First-principles data

substitutional hafnium (Hf_Ga) near the interface in an amorphous Al2O3-on-InGa3Zn2O8 stack, both layers amorphous, within a-InGa3Zn2O8, 0.2 Å beyond interface 1, first shell of 4 O / DFT-HSE06 (remark: one site in one model; shallow levels aren't counted) / stable charge state across the a-InGa3Zn2O8 band gap 1 e